iron monosilicide (P6/mmm, No. 191) (lattice fixed to that of FeGe) was studied in DFT-LDA, where its density of states within about 0.2 eV of the Fermi level equals 0.827 states/eV per atom, its spin polarisation near the Fermi level equals -64.06 % and its largest spin moment on one atom equals 1.176 μB.
Ga2 Ir2 Sc1 (I4/mmm, No. 139) (lattice fixed to that of LaIr₂Ga₂) was studied in DFT (PBEsol), where its density of states within about 0.2 eV of the Fermi level equals 0.542 states/eV per atom.
NbAs (R3m) (on the lattice of ZrAs) was studied in LAK, where its density of states within about 0.2 eV of the Fermi level equals 1.095 states/eV per atom and its mean Fermi velocity equals 2.871 10⁵ m/s.
Within r2SCAN-L, Co1 Nb2 Ru3 (R-3m, No. 166) is found to have a density of states within about 0.2 eV of the Fermi level of 1.234 states/eV per atom.